Computed values

Formula	Symmetry	Theory	Reflection dip wavelength λ_dip [nm]	Reflectance at the dip [%]
strontium manganese molybdenum oxide Sr3Mn2MoO9	P-3m1	r²SCAN+U	520	15
intermetallic Dy2Pd2Pb	P4/mbm	r2SCAN meta-GGA	540	49
calcium zinc germanide CaZnGe	P6_3/mmc	r2SCAN meta-GGA	720	52
Sr2Pt6GeP	Pmmn	r2SCAN meta-GGA	630	48
Sc2GaTe	Cmcm	r2SCAN meta-GGA	450	32
intermetallic MgIrGa	I4mm	r2SCAN meta-GGA	460	44
calcium rhodium germanide CaRhGe3	Cmmm	r2SCAN meta-GGA	520	38
CaRhIrP2	C2/m	r2SCAN meta-GGA	600	39
chromium iridium boride Cr2IrB2	Immm	r2SCAN meta-GGA	670	52
chromium silicide CrSi	P4/nmm	r2SCAN meta-GGA	440	41
zirconium rhodium zinc germanide ZrRh4Zn2Ge	P4/mmm	r2SCAN meta-GGA	670	48
intermetallic Sc4FeAu3	P4/mmm	r2SCAN meta-GGA	490	32
calcium palladium gold germanide CaPdAuGe2	I-4m2	r2SCAN meta-GGA	500	38
intermetallic Sc4RuRh3	Pmmm	r2SCAN meta-GGA	430	34
Mg2CuIn	I4/mmm	r2SCAN meta-GGA	670	77
intermetallic TaNb4Sn	C2/m	r2SCAN meta-GGA	400	51
BaCaAgAu	Amm2	r2SCAN meta-GGA	520	47
intermetallic Sc4Ru2CuGa	R-3m	r2SCAN meta-GGA	660	39
intermetallic Mg5PtAg4	P4/mmm	r2SCAN meta-GGA	560	70
SrNiGe2	Cmcm	r2SCAN meta-GGA	460	37
intermetallic Fe4Co3	I4/mmm	r2SCAN meta-GGA	530	49
BaPd2GeSb	P4/nmm	r2SCAN meta-GGA	460	21
SrRhAl9	P63/mmc	r2SCAN meta-GGA	540	63
barium ruthenium iridium phosphide BaRuIrP2	I-4m2	r2SCAN meta-GGA	460	34